Simulation summary

With r²SCAN shifted to the HSE06 gap, we obtain for Li4HfGeO6 (C2) an onset of direct absorption at 1 per μm of 5.96 eV, a calculated onset above band gap of 0.12 eV, an onset of direct absorption at 10 per μm of 6.51 eV, a direct absorption at 589 nm of 0.00 per μm and an efficiency of an ideal solar cell 0.5 μm thick by direct absorption of 0.0 %.